DFT results

Task: estimate the HSE06 result for Ga5InAsP2Sb3 (Cm) (remark: doubtful: it includes the strain energy of another functional's geometry).
Answer: mixing energy relative to InGa5As3Sb3 and InGa5P3Sb3 in the Cm structure -0.530 meV per atom